{"compound": "monoclinic Mg-Pt-Zn compound Mg₆PtZn₅", "space_group": "P2/m, No. 10", "method": "r²SCAN", "Vzz(Pt) [×10²¹ V/m²]": -4.79, "EFG asymmetry parameter η at the Pt site": 0.02}
{"compound": "orthorhombic lanthanum iridium silicide La₂IrSi₃", "space_group": "Fmmm, No. 69", "method": "r²SCAN", "Vzz(Ir) [×10²¹ V/m²]": 46.7, "EFG asymmetry parameter η at the Ir site": 0.07, "absolute value of the nuclear quadrupole coupling constant of iridium [MHz]": 922, "highest-frequency Ir NQR line [MHz]": 462}